Li<sub>2</sub>ScO<sub>2</sub>F in P-3m1, trigonal, vacancy on the O sublattice by r2SCAN, against HSE06's band edges -> oxygen vacancy donor level below the conduction band minimum 1.59 eV, E<sub>A</sub> − E<sub>V</sub> 5.50 eV, min(E<sub>T</sub> − E<sub>V</sub>, E<sub>C</sub> − E<sub>T</sub>) for the deepest defect level 2.81 eV
Y2Zr5O13 in P1, O vacancy by r2SCAN, against HSE06's band edges -> oxygen vacancy donor level below the conduction band minimum 1.35 eV, min(E<sub>T</sub> − E<sub>V</sub>, E<sub>C</sub> − E<sub>T</sub>) for the deepest defect level 1.35 eV, E<sub>A</sub> − E<sub>V</sub> 4.81 eV
NdTaO4 in P21/c, O vacancy by r2SCAN, against HSE06's band edges (remark: 4f levels left out) -> oxygen vacancy donor level below the conduction band minimum 0.89 eV, min(E<sub>T</sub> − E<sub>V</sub>, E<sub>C</sub> − E<sub>T</sub>) for the deepest defect level 1.28 eV
magnesium hafnate in R-3, rhombohedral, vacancy on the O sublattice by r2SCAN, against HSE06's band edges -> oxygen vacancy donor level below the conduction band minimum 2.28 eV, E<sub>A</sub> − E<sub>V</sub> 5.90 eV, min(E<sub>T</sub> − E<sub>V</sub>, E<sub>C</sub> − E<sub>T</sub>) for the deepest defect level 3.26 eV